DFT results

With PBEsol on HSE06 geometries, we obtain for Ru on Hf's site in monoclinic HfO2 in P21/c (charge +2, spin 1, about C1 symmetry, nucleus: Ru with 7 O at 1.85 to 2.13 Å, part of the defect and with the most spin) (remark: not checked against measurements) a quadrupole coupling eQVzz/h of ¹⁰¹Ru of 106 MHz.